Within transition-state theory on rev-vdW-DF2//r2SCAN+rVV10, HfCl4 adsorbed on a full inhibitor layer of butanethiol (bound by BuSH + OH* → C4H9S* + H2O; 2.7 per nm²) on a-TiO<sub>2</sub> (4.1 OH/nm²) (1.46 nm² surface unit cell, gas-phase pressure of 10 Pa) (remark: not checked against measurements; one patch of a glass that a learned potential made; with estimated vibrations) is found to have a log10(θ) at adsorption-desorption equilibrium for the intact molecule, 250 °C, reactions ignored of 0.0.